Calculated properties

Within RPBE//rev-vdW-DF2, Ir(111): Ir(C₂H₄)(acac)* -> Ir(C₂H₄)* + acac* (acac: acetylacetonate) (remark: this method puts whole depositions too far uphill) is found to have an energy of reaction with all species adsorbed separately of -0.22 eV. The reaction [C2H5O]* + HfCl4 → Cl* + [C2H5O]HfCl3 at a full inhibitor layer of ethanol (bound by EtOH → C2H5O* + ½ H2; 5.4 per nm²), less one molecule per cell, on bare Co(0001) (1.47 nm² cell) was studied in optB88-vdW//r2SCAN+rVV10 (remark: not checked against measurements; other bonds change too; the reference layer relaxed to a lower form), where its ΔE_rxn (separated reactants → adsorbed products) equals -1.75 eV and its ΔE_rxn (separated reactants → separated products) equals -0.80 eV. Within r2SCAN+rVV10//rev-vdW-DF2, the reaction cyclo[C(CH2)CHCHCHCH]* → cyclo[C(CH)CHCHCHCH]* + H* on Rh(111) (remark: not checked against measurements; the slab's lower magnetic state isn't used) is found to have an energy of reaction with all species adsorbed separately of 0.44 eV. Within HSE06-D3(BJ)//r2SCAN+rVV10, the reaction Ru(acac)2(CO)2 → Ru(acac)2(CO)* + CO (Ru(acac)2(CO)2 = bis(acetylacetonato)dicarbonylruthenium) on amorphous SiO₂ film surface with an areal OH density of 4.1/nm² (lateral cell area: 1.45 nm²) (remark: not checked against measurements; one patch of a glass that a learned potential made; the slab has a lower form) is found to have a ΔE_rxn (separated reactants → adsorbed products) of -0.06 eV, a ΔE_rxn (separated reactants → separated products) of 0.21 eV and an E_des of the gaseous product of 0.27 eV. Within RPBE//r2SCAN+rVV10, the reaction O-H* + BCl3 → O-BCl2* + HCl (first ligand exchange) on a-InGaZnO₄ surface with an areal OH density of 6.9 × 10¹⁴ cm⁻² (periodic cell with a 1.16 nm² cross section) (remark: not checked against measurements; one patch of a glass that a learned potential made; other bonds change too) is found to have a ΔE_rxn (separated reactants → separated products) of -0.44 eV. Within rev-vdW-DF2//r2SCAN+rVV10, the reaction Ru(cymene)(chd) → C16H21Ru* + H* (by C-H scission; Ru(cymene)(chd) = (1,3-cyclohexadiene)(p-cymene)ruthenium) on amorphous WO₃ with 4.1 OH/nm² (model of the native oxide on W) (lateral cell area: 1.46 nm²) (remark: not checked against measurements; one patch of a glass that a learned potential made) is found to have a ΔE_rxn (separated reactants → adsorbed products) of 0.12 eV. Within RPBE//rev-vdW-DF2, the reaction Al(N(CH3)2)(C2H5)* → Al(N(CH3)2)* + C2H5* on Al-terminated γ-TiAl(110) (remark: this method puts whole depositions too far uphill) is found to have an energy of reaction with all species adsorbed separately of 0.73 eV. The reaction Si-O + CH3OH → Si-OCH3 + H-O of one molecule with one Si-O bond in OSG network (SiCOH) of composition Si₂₇C₁₈O₄₅H₅₄ with 1.5 silicon atoms per CH3 group (attack on Si bonded to 4 O, cleaving one typical 1.62 Å bond to O that bridges 2 Si at 145°) was studied in PBE0-D3(BJ) on r2SCAN+rVV10 geometries (remark: the same calculation in r2SCAN+rVV10 missed its lab check on reaction energies; the glass is a bond-switching model), where its reaction energy relative to the gas-phase molecule and the pristine glass (negative = exothermic) equals 0.11 eV. Within r2SCAN on r2SCAN+rVV10 geometries, the reaction Al-N + H2O → Al-OH + H-N of one molecule with one Al-N bond in amorphous-phase Al₃O₃N (at one bond of length 1.87 Å chosen for a low saddle-point energy, nearest neighbours 3 O and 1 N for the attacked Al and 4 Al for the leaving N (at 87°, 116° and 129° relative to the bond)) (remark: the same calculation in r2SCAN+rVV10 missed its lab check on reaction energies; a learned potential made the glass; other bonds change too; the search is unsure in glasses with a metal; the attacked bond doesn't fully break) is found to have a reaction energy relative to the gas-phase molecule and the pristine glass (negative = exothermic) of 0.44 eV. Within r2SCAN+rVV10, the reaction SiCl2(g) → SiCl2* (addition to dangling bonds; the Si atom bridges the two sites) at two neighbouring top atoms (bare C and bare C) on 4H-polytype SiC(000-1) otherwise covered by H (0.98 nm² slab cell) (remark: not checked against measurements) is found to have an energy of reaction, from isolated reactants to product of -4.05 eV. the reaction Si2H6* → 2 SiH3* on Mo(110) precovered with 8.0 O per nm² (1.12 nm² cell) was studied in RPBE//rev-vdW-DF2 (remark: not checked against measurements; the layer rearranges into a higher form than its reference, and a lower one may exist; an adsorbate has partly split; an adsorbed state may be short-lived; it may split as it lands), where its energy of reaction with all species adsorbed separately equals -0.44 eV. the reaction CH3OH* → CH3O* + H* on Si-terminated NbSi2(10-12) was studied in rev-vdW-DF2 (remark: not checked against measurements), where its energy of reaction with all species adsorbed separately equals -1.30 eV. Within optB88-vdW//r2SCAN+rVV10, the reaction O-H* + MoF6 → O-MoF5* + HF on Cu₂O(100) with bridging OH at an areal density of 5.6/nm², standing in for copper's native oxide (lateral cell area: 1.43 nm²) (remark: not checked against measurements; a structure isn't fully relaxed) is found to have a ΔE_rxn (separated reactants → separated products) of -1.21 eV and an E_des of the gaseous product of 0.57 eV. the reaction AlH2(Me-amd)* → AlH(Me-amd)* + H* on Al/Co-terminated CoAl(110) (Me-amd: N,N'-dimethylacetamidinate) was studied in RPBE//rev-vdW-DF2 (remark: this method puts whole depositions too far uphill), where its energy of reaction with all species adsorbed separately equals -0.10 eV. The reaction Si-CH3 + NH3 → Si-NH2 + CH4 of one molecule with one Si-CH3 bond in Si₃₆N₂₂C₂₈H₅₄ model of a-SiCN:H at 39 at% H (1.86 Å bond selected for a low-energy activated complex, first shell of 2 N and 2 C for the attacked Si, 3 H and 1 Si for the leaving C, Si–C–neighbor angles 110°, 111°, 112°) was studied in r2SCAN on r2SCAN+rVV10 geometries (remark: the same calculation in r2SCAN+rVV10 missed its lab check on reaction energies; the glass is a bond-switching model), where its ΔE_rxn (vs. free molecule + empty glass, by-product removed to the gas phase, negative = favourable) equals -0.73 eV. Within RPBE//rev-vdW-DF2, the loss of one H atom from adsorbed CH₃CHCH to the Al/Rh-terminated RhAl(110) surface, leaving CH₂CHCH* and H* (remark: not checked against measurements) is found to have an energy of reaction with all species adsorbed separately of 0.49 eV. The reaction Si-O + H2O → Si-OH + H-O of one molecule with one Si-O bond in amorphous Si2N2O (at one 1.63 Å bond picked for a low transition state, with the attacked Si bonded to 3 O and 1 N, and the leaving O to 2 Si at an angle of 122° to the bond) was studied in r2SCAN on r2SCAN+rVV10 geometries (remark: the same calculation in r2SCAN+rVV10 missed its lab check on reaction energies; a learned potential made the glass; the attacked bond doesn't fully break), where its reaction energy relative to the gas-phase molecule and the pristine glass (negative = exothermic) equals -0.34 eV. the reaction SiBrCl3* → SiBrCl2* + Cl* on Si-terminated C54-TiSi2(111) was studied in RPBE//rev-vdW-DF2 (remark: not checked against measurements), where its energy of reaction with all species adsorbed separately equals -0.32 eV. Within r2SCAN+rVV10, the reaction O-H* + MoO2Cl2 → O-MoO2Cl* + HCl at a full inhibitor layer of trichloro(propyl)silane (bound by Si(nPr)Cl3 + H* → SiC3H7Cl2* + HCl; 2.7 per nm²) on amorphous Al2O3 with 7.2 OH per nm² (1.11 nm² cell) (remark: not checked against measurements; one patch of a glass that a learned potential made; the separated products may be too high; the slab has a lower form) is found to have a ΔE_rxn (separated reactants → separated products) of 0.22 eV. The ligand transfer F* + SiCl4 → Cl* + SiFCl3, which hands Cl to a top Ga atom (originally bonded to 3 F and 2 O) on fluorinated β-Ga2O3(010), with 11.6 F per nm² (1.37 nm² cell) was studied in rev-vdW-DF2//r2SCAN+rVV10 (remark: not checked against measurements; the ligand ends on another atom; the surface is metastable, as it has a lower form), where its ΔE_rxn (separated reactants → separated products) equals -0.81 eV. The reaction H* + H* → H2(g) (recombinative desorption) at facing atoms of two dimer rows (Si-H and Ge-H) on Si(001) surface with a 2×1 surface unit cell and H termination (2.36 nm² slab cell) was studied in rev-vdW-DF2//r2SCAN+rVV10 (remark: not checked against measurements), where its net reaction energy to the desorbed, separated products equals 1.97 eV. The reaction O-H* + HfI4 → O-HfI3* + HI on hydroxylated m-ZrO₂(-111) with 4.5 × 10¹⁴ bridging OH/cm² (lateral cell area: 1.33 nm²) was studied in rev-vdW-DF2//r2SCAN+rVV10 (remark: not checked against measurements; other bonds change too), where its ΔE_rxn (separated reactants → adsorbed products) equals -1.80 eV, its ΔE_rxn (separated reactants → separated products) equals -1.29 eV and its E_des of the gaseous product equals 0.51 eV. Within r2SCAN+rVV10, the reaction BuSH → SH* + C4H9* (BuSH = butanethiol) on Ru(0001), with a full layer of H in fcc hollows (1.01 nm² cell) (remark: not checked against measurements) is found to have an annealed-surface reaction energy, separated reactants to adsorbed products of -0.05 eV. Within ωB97M-V//r2SCAN+rVV10, the reaction H* + H* → H2(g) (recombinative desorption) at neighbouring atoms of two dimers in one row (Si-H and Si-H) on hydrogen-covered silicon (001)-2×1 surface with its in-plane lattice parameter changed by +1.5% (2.44 nm² slab cell) (remark: not checked against measurements) is found to have a net reaction energy to the desorbed, separated products of 2.69 eV, a ΔE_rxn (adsorbed products, before desorption) of 2.63 eV and a desorption energy of the gas-phase product of 0.06 eV.